Calculated properties

BaCu2TiO3Se [P1]
functional: r²SCAN
remark: doubtful
harmonic mean of the directional hole effective masses: 3.703 m₀

HfTi2Ru3Fe3Ge3 [Imm2]
functional: r2SCAN+rVV10
harmonic mean of the directional hole effective masses: 0.233 m₀
ΔH_mix relative to TiRuFeGe (F-43m) and HfRuFeGe (F-43m): 7.156 meV atom⁻¹

Ba5SrZrO8 (barium strontium zirconium oxide) [Immm]
functional: r²SCAN
remark: doubtful
harmonic mean of the directional hole effective masses: 0.998 m₀

Cs2K2TiTe4 (cesium potassium titanium telluride) [C222]
functional: PBEsol
remark: doubtful
harmonic mean of the directional hole effective masses: 1.822 m₀